Crystal & Symmetry & Case & Theory & Remark & Result \\
\hline
Cd4ZnS2Te3 & R3m & - & DFT-HSE06 & - & lowest optical phonon at the zone centre (negative if imaginary) 24.16 cm⁻¹ \\
TiPd2 & I4/mmm & - & EAM (force field) & doubtful: it relaxed to a cell whose proportions differ from the given one's by over 8% & lowest optical phonon at the zone centre (negative if imaginary) 158.0 cm⁻¹ \\
La6As3P & Cm & +1.5% [100] uniaxial strain, lateral dimensions fixed & DFT-r2SCAN & - & lowest optical phonon at the zone centre (negative if imaginary) 58.77 cm⁻¹ \\
intermetallic Mg3ZrTi2Pd6 & Immm & - & DFT-PBEsol & - & lowest optical phonon at the zone centre (negative if imaginary) 54.62 cm⁻¹ \\
intermetallic LaAg3Ga & Cm & - & PET-OMat-S (machine-learned potential) & - & lowest optical phonon at the zone centre (negative if imaginary) 26.20 cm⁻¹ \\
Ag2HgSiSTe3 & Cm & - & DFT-r2SCAN & - & lowest optical phonon at the zone centre (negative if imaginary) 22.71 cm⁻¹ \\
Heusler InAu2Hf & - & - & WC & - & lowest optical phonon at the zone centre (negative if imaginary) 94.54 cm⁻¹ \\
intermetallic Sr2CoIrIn4 & Amm2 & - & DFT-HSE06 & - & lowest optical phonon at the zone centre (negative if imaginary) 71.93 cm⁻¹ \\
Hg5Zn2Te7 (mercury zinc telluride) & I-4m2 & - & PET-OMat-S (machine-learned potential) & - & lowest optical phonon at the zone centre (negative if imaginary) 20.42 cm⁻¹; mean lattice thermal conductivity at 300 K 1.110 W/(m K); lattice thermal conductivity across the c axis at 300 K 1.298 W/(m K); mean lattice thermal conductivity at 300 K with a single isotope of each element 1.115 W/(m K) \\
intermetallic NiBi2 & C2/m & - & DFT-PBEsol & - & lowest optical phonon at the zone centre (negative if imaginary) 58.12 cm⁻¹ \\
TlMgO6I & P312 & at p = 8 GPa & DFT-r2SCAN & - & lowest optical phonon at the zone centre (negative if imaginary) 88.71 cm⁻¹ \\
Hg4SSe2Te & I-42m & - & DFT-PBEsol & - & lowest optical phonon at the zone centre (negative if imaginary) 19.47 cm⁻¹ \\
La2Rh3Ge (lanthanum rhodium germanide) & R-3m & - & DFT-PBEsol & - & lowest optical phonon at the zone centre (negative if imaginary) 78.67 cm⁻¹; resistivity from phonons at 300 K (in the basal plane) 36.45 μΩ cm; resistivity from phonons at 300 K (along c) 19.84 μΩ cm; electron-phonon coupling constant λ 0.463; electrons' mean free path at 300 K 5.112 nm \\
Ba3Au2Zn2As4 (barium gold zinc arsenide) & P-3m1 & +1.5% axial strain in the [1-100] direction & SevenNet-l3i5 (machine-learned potential) & - & lowest optical phonon at the zone centre (negative if imaginary) 27.99 cm⁻¹ \\
Ti3MoSi2 (titanium molybdenum silicide) & Fmm2 & -1% axial strain in the [010] direction & DFT-r2SCAN & - & lowest optical phonon at the zone centre (negative if imaginary) 167.9 cm⁻¹ \\
intermetallic TiCoPtGa & I-4m2 & at p = 2 GPa & DFT-r2SCAN & - & lowest optical phonon at the zone centre (negative if imaginary) 134.1 cm⁻¹ \\